Calculated properties

Q: What does DFT-r2SCAN give for a neutral O vacancy (next to 1 Al and 2 Ga) in In2GaAlO6 (P1) (30-atom cell)?
A: The calculated max. energy gap near EF is 2.340 eV and the calculated HOMO-LUMO energy gap ΔEHL is 2.340 eV.

Task: estimate the DFT-PBEsol result for Sc_Al^{0} in Sc6Al2CN (Fm-3m) (periodic cell with 40 atoms).
Answer: density of states within about 0.4 eV of the Fermi energy 0.565 states/eV per atom

Q: What does DFT-HSE06 give for a neutral Au vacancy (next to 1 Au, 1 In and 6 Sn) in PdAu3In3Sn3 (P3m1) (30-atom cell)?
A: The density of states within about 0.4 eV of the Fermi energy is 0.308 states/eV per atom.

Q: What does r2SCAN+D3(BJ)-ATM give for Sn2WMo2S10 (Cm)?
A: The V/N is 20.3 A^3/atom.